Computed values

r2SCAN meta-GGA gives Sc2TiIn [Cmcm] a quadrupole coupling size (Ti) of 13.6 MHz, a highest NQR line (Ti) of 2.91 MHz, a field gradient Vzz (In) of -0.80 ×10²¹ V/m², a field gradient's asymmetry (In) of 0.69, a quadrupole coupling size (In) of 15.0 MHz and a highest NQR line (In) of 2.40 MHz.